At the HSE06 on r²SCAN+rVV10 geometries level, (Lu, Ta)-codoped t-Hf0.5Zr0.5O2 (P42/nmc) with dopants on 3.12% and 3.12% of cation sites, respectively (no applied stress, one SQS realization with cell contents Hf15Zr15LuTaO64) (remark: the same calculation in r2SCAN+rVV10 missed its lab check) shows an E − E_Pca2_1 of 51.1 meV per formula unit. According to ωB97M-V without VV10//ωB97X-D3(BJ), gaseous SiH2(NH2) (name: amidodihydridosilicon) has a dipole moment of 1.51 D. According to rev-vdW-DF2//r²SCAN+rVV10, H2O2 adsorbed on silicon (100)-(2×1) with one OH and one H on every dimer, the OH groups lined up on the same side of the row (coverage 0.85 per nm², reacted: split into 2 × OH (on Si), 1 O-O bond opened) (remark: not checked against measurements; other products may be lower) has a reactive chemisorption energy, gas-phase reference (negative = exothermic) of -5.86 eV. According to rev-vdW-DF2//r²SCAN+rVV10, the reaction Cl(g) → Cl(surface) on initially bare Al(110), after adsorbing 4.4 Cl per nm² (0.90 nm² cell) (remark: r2SCAN+rVV10 missed its lab check) has a ΔE_r averaged over coverage from 0 to this value of -3.72 eV.